{"formula": "the aqueous cleavage of the Hf-O bond of Hf(OH)2F-OHf(OH)3 (a cluster model of HfO2) by H2O2 (keeping its O-O bond)", "case": "3 further explicit waters, etchant at 1 mol/L, a path on which the metal first binds the new group", "xc": "ωB97M-V/C-PCM//B3LYP-D4", "remark": "this method missed its lab check; includes the metal's uptake of water; the metal may hold too few waters; forms with a further bridge, which can be much lower, were left out", "IM3 free energy (ΔG) measured from the separate reactants at 25 °C with a new group other than water attached to the metal before bond cleavage [kJ/mol]": -176.8, "relative Gibbs energy of TS4 (Hf-O bond breaking, 25 °C, separated reactants set to zero) [kJ/mol]": -111.1, "product-complex free energy at 25 °C, referenced to the free reactants [kJ/mol]": -138.9}
{"formula": "aqueous-phase rupture of the Si–O linkage by the OH⁻ ion in zirconium silicate modeled as the cluster SiF3-OZr(OH)3", "case": "with 3 extra explicit water molecules and 1 M etchant, via an associative route", "xc": "ωB97M-V/SMD//B3LYP-D4", "remark": "this method missed its lab check; includes the metal's uptake of water; the metal may hold too few waters; forms with a further bridge, which can be much lower, were left out", "ΔG(separated reactants → adduct IM3) at 25 °C [kJ/mol]": -87.6, "relative Gibbs energy of TS4 (Si-O bond breaking, 25 °C, separated reactants set to zero) [kJ/mol]": -56.1, "product-complex free energy at 25 °C, referenced to the free reactants [kJ/mol]": -88.3}
{"formula": "the aqueous cleavage of the Si-N bond of SiF3-NHSiH3 (a cluster model of silicon nitride) by H3PO4", "case": "1 further explicit water, etchant at 1 mol/L, associative path", "xc": "PBE0-D3(BJ)/SMD//B3LYP-D4", "remark": "this method missed its lab check", "ΔG(separated reactants → adduct IM3) at 25 °C [kJ/mol]": -22.4, "free energy of the fourth TS referenced to the isolated reactants, Si-N breaking, 2 H transferred, T = 25 °C [kJ/mol]": 25.8, "product-complex free energy at 25 °C, referenced to the free reactants [kJ/mol]": -46.5}
{"formula": "Si–N bond-breaking reaction of Si(NH2)(OH)2-N(SiH3)2 (a cluster representing silicon nitride) with F⁻ and NH4⁺ in water", "case": "explicit solvation by 3 extra waters, 1 molar etchant in preassociated form, associative channel", "xc": "PBE0-D3(BJ)/SMD//B3LYP-D4", "remark": "this method missed its lab check", "ΔG(separated reactants → adduct IM3) at 25 °C [kJ/mol]": 26.0, "relative Gibbs energy of TS4 (Si-N bond breaking, 25 °C, separated reactants set to zero) [kJ/mol]": 42.3, "product-complex free energy at 25 °C, referenced to the free reactants [kJ/mol]": -34.3}